DFT results

We ran ωB97M-V/SMD//B3LYP-D4 on the first intermediate in the aqueous cleavage of the Si-O bond of Si(OSiH3)2F-OSiH3 (a cluster model of SiO2) by HF with H3PO4 (3 further explicit waters, etchant at 1 mol/L, its parts already together, associative path; at this point: adduct) and found that its Si-O Wiberg bond order (bond to the leaving group) is 0.68, its intrinsic atomic orbital partial charge on the central silicon atom is 1.93 e and its IAO atomic charge on the departing O atom is -1.00 e. When the third intermediate in the aqueous cleavage of the Si-O bond of Si(OH)2F-OSiH3 (a cluster model of SiO2) by acid hydrolysis with H3O⁺ (6 further explicit waters, etchant at 1 mol/L, associative path; at this point: adduct) is calculated with ωB97M-V/SMD//B3LYP-D4, the Si-O Wiberg bond order (bond to the leaving group) is 0.34, the intrinsic atomic orbital partial charge on the central silicon atom is 1.93 e and the IAO atomic charge on the departing O atom is -0.85 e. We ran ωB97M-V/SMD//B3LYP-D4 on the second intermediate in the aqueous cleavage of the Si-O bond of Si(NH2)3-OSiH3 (a cluster model of silicon oxynitride) by water (helped by H3PO4) (3 further explicit waters, etchant at 1 mol/L, associative path; at this point: adduct) and found that its Si-O Wiberg bond order (bond to the leaving group) is 0.62, its intrinsic atomic orbital partial charge on the central silicon atom is 1.79 e and its IAO atomic charge on the departing O atom is -1.03 e. When the second transition state in the aqueous cleavage of the Si-O bond of Si(OH)3-OH by HO2⁻ (keeping its O-O bond) (3 further explicit waters, etchant at 1 mol/L, associative path; at this point: Si-O breaks and H transfer) is calculated with ωB97M-V/SMD//B3LYP-D4, the Si-O Wiberg bond order (bond to the leaving group) is 0.36, the intrinsic atomic orbital partial charge on the central silicon atom is 1.86 e and the IAO atomic charge on the departing O atom is -0.79 e. We ran ωB97M-V/SMD//B3LYP-D4 on the second intermediate in the aqueous cleavage of the Si-O bond of Si(OH)3-OH by water (3 further explicit waters, in pure water, associative path; at this point: adduct) and found that its Si-O Wiberg bond order (bond to the leaving group) is 0.61, its intrinsic atomic orbital partial charge on the central silicon atom is 1.87 e and its IAO atomic charge on the departing O atom is -0.86 e. When the first transition state in the aqueous cleavage of the Si-O bond of SiF3-OB(OH)3⁻ (a cluster model of borosilicate glass) by HF with H3O⁺ (3 further explicit waters, etchant at 1 mol/L, its parts already together, associative path; at this point: Si-F forms and H transfer) is calculated with ωB97M-V/SMD//B3LYP-D4, the Si-O Wiberg bond order (bond to the leaving group) is 0.82, the intrinsic atomic orbital partial charge on the central silicon atom is 2.09 e, the IAO atomic charge on the departing O atom is -0.89 e and the forming-bond Si–F Wiberg index is 0.14. When the first transition state for Si–O bond cleavage in Si(OSiH3)(OH)2-OSiH3 (SiO2 cluster model) by HF in water (1 further explicit water, etchant at 1 mol/L, associative path; at this point: Si-F forms and 2 H transfers) is calculated with ωB97M-V/SMD//B3LYP-D4, the Si-O Wiberg bond order (bond to the leaving group) is 0.63, the intrinsic atomic orbital partial charge on the central silicon atom is 1.91 e, the IAO atomic charge on the departing O atom is -1.04 e and the forming-bond Si–F Wiberg index is 0.26. When the first transition state in the aqueous cleavage of the Si-O bond of SiH(OSiH3)2-OSiH3 (a cluster model of hydrogen silsesquioxane) by HF (3 further explicit waters, etchant at 1 mol/L, associative path; at this point: Si-F forms and H transfer) is calculated with ωB97M-V/SMD//B3LYP-D4, the Si-O Wiberg bond order (bond to the leaving group) is 0.67, the intrinsic atomic orbital partial charge on the central silicon atom is 1.64 e, the IAO atomic charge on the departing O atom is -1.00 e and the forming-bond Si–F Wiberg index is 0.25. When the second transition state in the aqueous cleavage of the Si-O bond of Si(OSiH3)F2-OSiH3 (a cluster model of SiO2) by water (helped by NH4⁺) (3 further explicit waters, etchant at 1 mol/L, associative path; at this point: H transfer) is calculated with ωB97M-V/SMD//B3LYP-D4, the Si-O Wiberg bond order (bond to the leaving group) is 0.71, the intrinsic atomic orbital partial charge on the central silicon atom is 1.96 e and the IAO atomic charge on the departing O atom is -1.02 e. When the second transition state for cleavage of the Si–O bond in the SiO2 cluster model Si(OH)3-OSi(OH)3 by OH⁻ in water (no further explicit waters, etchant at 1 mol/L, associative path; at this point: Si-O breaks) is calculated with ωB97M-V/SMD//B3LYP-D4, the Si-O Wiberg bond order (bond to the leaving group) is 0.24, the intrinsic atomic orbital partial charge on the central silicon atom is 1.89 e and the IAO atomic charge on the departing O atom is -1.10 e. We ran ωB97M-V/SMD//B3LYP-D4 on the first transition state for Si–O bond cleavage in SiF3-OSi(OH)2F (SiO2 cluster model) by HF in water (3 further explicit waters, etchant at 1 mol/L, associative path; at this point: Si-F forms and H transfer) and found that its Si-O Wiberg bond order (bond to the leaving group) is 0.75, its intrinsic atomic orbital partial charge on the central silicon atom is 2.11 e, its IAO atomic charge on the departing O atom is -1.02 e and its forming-bond Si–F Wiberg index is 0.17. We ran ωB97M-V/SMD//B3LYP-D4 on the intermediate formed during Si–O scission of Si(OSiH3)2(OH)-OSiH3 (SiO2 model cluster) by H2PO4⁻ in water (3 further explicit waters, etchant at 1 mol/L, associative path; at this point: adduct) and found that its Si-O Wiberg bond order (bond to the leaving group) is 0.67, its intrinsic atomic orbital partial charge on the central silicon atom is 1.86 e and its IAO atomic charge on the departing O atom is -1.01 e. We ran ωB97M-V/SMD//B3LYP-D4 on intermediate IM2 in the Si-O bond-breaking reaction of HF2⁻(aq) with the SiO2 model cluster Si(OSiH3)(OH)2-OSiH3 (3 further explicit waters, etchant at 1 mol/L, associative path; at this point: adduct) and found that its Si-O Wiberg bond order (bond to the leaving group) is 0.32, its intrinsic atomic orbital partial charge on the central silicon atom is 1.92 e, its IAO atomic charge on the departing O atom is -0.87 e and its Si-F Wiberg bond order (new bond) is 0.51. We ran ωB97M-V/SMD//B3LYP-D4 on the intermediate in the aqueous cleavage of the Si-O bond of SiH(SiH3)2-OH (a cluster model of silicon) by HF (3 further explicit waters, etchant at 1 mol/L, associative path; at this point: adduct) and found that its Si-O Wiberg bond order (bond to the leaving group) is 0.42, its intrinsic atomic orbital partial charge on the central silicon atom is 0.77 e, its IAO atomic charge on the departing O atom is -0.85 e and its Si-F Wiberg bond order (new bond) is 0.41. We ran ωB97M-V/SMD//B3LYP-D4 on the second transition state in the aqueous cleavage of the Si-O bond of Si(OSiH3)2(OH)-OSiH3 (a cluster model of SiO2) by acetic acid (3 further explicit waters, etchant at 1 mol/L, associative path; at this point: H transfer) and found that its Si-O Wiberg bond order (bond to the leaving group) is 0.47, its intrinsic atomic orbital partial charge on the central silicon atom is 1.86 e and its IAO atomic charge on the departing O atom is -0.90 e. When the second intermediate in the aqueous cleavage of the Si-O bond of Si(OSiH3)F2-OSiH3 (a cluster model of SiO2) by water (3 further explicit waters, in pure water, associative path; at this point: adduct) is calculated with ωB97M-V/SMD//B3LYP-D4, the Si-O Wiberg bond order (bond to the leaving group) is 0.65, the intrinsic atomic orbital partial charge on the central silicon atom is 1.94 e and the IAO atomic charge on the departing O atom is -1.01 e.